First-principles data

Compound; Case; Theory; Remark; E − E_bulk(rutile, P42/mnm) [meV per cation]; E_rel of the parent bulk (ref. bulk rutile, P42/mnm) [meV per cation]
a free-standing (010) film of 6 cation layers cut from brookite (Pbca) TiO2; indexed on a 9.2 × 5.4 × 5.1 Å cell, bare; r2SCAN on r2SCAN+rVV10 geometries; "not checked against measurements; these methods wrongly put other TiO2 phases below rutile"; 230.5; -28.7